## m-HfO2, W_Hf-Lu_Hf complex, charge -1, spin 1, about C1 symmetry
PBEsol on HSE06 geometries results
sum of Hf atomic spin populations: 0.13 electrons
sum of Lu atomic spin populations: 0.00 electrons
sum of O atomic spin populations: 0.51 electrons
sum of W atomic spin populations: 1.37 electrons